First-principles data

## ordered Sr0.75Ca0.25Al2 (No. 156)
r²SCAN results
absorption of a small sphere in water (400 to 700 nm): 17 μm²/μm³
absorption of a small sphere in water (700 to 1350 nm): 5.0 μm²/μm³

## U2CrK2Se6 (No. 12)
r²SCAN+rVV10 results
magnetisation: 0.28 T

## Mn2SmO5 mullite
r²SCAN+U results
elastic constant (C11): 208 GPa
elastic constant (C12): 111 GPa
elastic constant (C13): 120 GPa
elastic constant (C22): 367 GPa
elastic constant (C23): 119 GPa
elastic constant (C33): 346 GPa

## SnPd6B2 (No. 12)
r²SCAN results
mean interband ε2 from 800 to 2500 nm: 21

## CuRhZrSc (No. 216)
r²SCAN results
absorption of a small sphere in water (400 to 700 nm): 20 μm²/μm³
absorption of a small sphere in water (700 to 1350 nm): 7.4 μm²/μm³

## Sn4PtPd5 (No. 71)
r²SCAN results
states at the Fermi level per eV per atom of its element (Pd 4d): 0.16
states at the Fermi level per eV per atom of its element (Pt 5d): 0.16
states at the Fermi level per eV per atom of its element (Sn 5s): 0.049
states at the Fermi level per eV per atom of its element (Sn 5p): 0.33

## U3Na9Si4O20F2 (No. 10)
HSE06 results
sizes of the largest moments within atomic spheres (U): 0.78 μB

## Sn4Rh2EuCa (No. 38)
r²SCAN results
resistivity times mean free path along worst axis: 26.6 ×10⁻¹⁶ Ω m²

## CaYCo (Cmcm)
r²SCAN results
log moment slope with log volume: 0.55
hydrostatic bulk modulus: 30.5 GPa

## Pt6ZrY5 (No. 71)
r²SCAN results
reflectance (450 nm): 35 %
reflectance (550 nm): 49 %
reflectance (633 nm): 51 %
reflectance (650 nm): 52 %

## lutetium (No. 166)
r²SCAN results
mean Bader basin volume (Lu): 28.9 Å³

## TiHgCl3 (No. 2)
HSE06 results
calculated band gap: 0.53 eV

## CrSc2Si2 (No. 12)
r²SCAN results
mean Bader charge (Sc): 1.49 e
mean Bader charge (Cr): 0.19 e
mean Bader charge (Si): -1.59 e

## BiHg4S2Cl5 (P21)
r²SCAN+rVV10 results
electron density of states mass: 0.62 m_e
effective density of conduction states at 300 K: 1.2e+19 per cm³
distance to the next conduction band: 0.22 eV
hole mass: 1.9 m_e
hole density of states mass: 2.8 m_e
effective density of valence states at 300 K: 1.2e+20 per cm³

## TlRbSiSeS2 (No. 12)
r²SCAN+rVV10 results
mean Bader basin volume (Rb): 28.4 Å³
mean Bader basin volume (Tl): 32.1 Å³
mean Bader basin volume (Si): 6.5 Å³
mean Bader basin volume (Se): 38.0 Å³
mean Bader basin volume (S): 33.6 Å³

## AuPd2Sr2 (No. 71)
r²SCAN results
absorption of a small sphere in water (400 to 700 nm): 22 μm²/μm³
absorption of a small sphere in water (700 to 1350 nm): 8.7 μm²/μm³